{"compound": "ScAu3O6", "space_group": "P-1", "system": "at a temperature of 300 K", "method": "r2SCAN meta-GGA", "median speed (heat carriers along the best direction) [km/s]": 2.5, "median lifetime (heat carriers along the best direction) [ps]": 15}
{"compound": "RhTaGe", "space_group": "Pnma", "method": "r2SCAN meta-GGA", "remark": "without LO-TO splitting", "top optical phonon [cm⁻¹]": 289}
{"compound": "YCN2F", "space_group": "P21/m", "method": "r2SCAN meta-GGA", "isochoric specific heat at 298 K [J/(g K)]": 0.591}
{"compound": "WMo3Te2Se6", "space_group": "P-6m2", "method": "r2SCAN+rVV10", "highest phonon frequency [cm-1]": 349, "mean phonon frequency [cm-1]": 188, "Debye temperature of the mean phonon frequency [K]": 360, "widest phonon gap [cm-1]": 0, "zero point energy [meV/atom]": 34.9, "isochoric specific heat at 298 K [J/(g K)]": 0.231}
{"compound": "ReLi5O6", "space_group": "C2/m", "system": "at a temperature of 300 K", "method": "r2SCAN meta-GGA", "cubic forces at classical thermal displacements percent of harmonic": 20, "four phonon percent of heat carrying phonons scattering": 12, "tunnelling percent of conductivity": 16}
{"compound": "tetragonal zircon BiVO4", "space_group": "I41/amd", "method": "r2SCAN meta-GGA", "strongest infrared line [cm-1]": 744, "strongest infrared line's intensity [km/mol]": 3710, "total infrared intensity [km/mol]": 8373, "highest polar longitudinal frequency [cm-1]": 928}
{"compound": "Cu6TaNbS8", "space_group": "P-4m2", "method": "r2SCAN meta-GGA", "largest shear thickness coupling k2 [%]": 0.9, "largest clamped film e31f [C/m²]": 0.13, "largest harvesting figure [GPa]": 0.31}
{"compound": "GaBaF5", "space_group": "P212121", "system": "CB electrons", "method": "r2SCAN with spin–orbit coupling", "Seebeck coefficient at 900 K (doping 1e+18 per cm³) [μV/K]": -567, "Seebeck coefficient at 900 K (doping 1e+19 per cm³) [μV/K]": -370, "Seebeck coefficient at 900 K (doping 1e+20 per cm³) [μV/K]": -182}